Simulation summary

With AM05, we obtain for K3RbGe2As4 in Cm (remark: doubtful: it includes the strain energy of another functional's geometry) an E_mix (ref. Rb2GeAs2 and K2GeAs2, both Ibam) of 2.397 meV atom⁻¹.